At the r²SCAN level, SrAl3Ge2 (P-3m1) shows a formation energy per atom of -0.37 eV atom⁻¹. According to PET-OMat, harmonic, on a structure that the potential relaxed and DFT didn't, CaMnTiN3 (Cmcm) has a lowest Γ-point optical phonon frequency from a machine-learned potential (negative if imaginary) of 69 cm⁻¹, an ω_max(Γ) (MLIP, no LO-TO splitting) of 780 cm⁻¹, a phonon ω_min over cell-doubling q (ML potential, < 0 if imaginary) of 35 cm⁻¹, a largest imaginary phonon frequency from a machine-learning potential (given as negative, 0 if none) of 0 cm⁻¹, an upper limit of the phonon spectrum predicted by an ML potential of 780 cm⁻¹ and an average phonon frequency from a machine-learning interatomic potential of 332 cm⁻¹.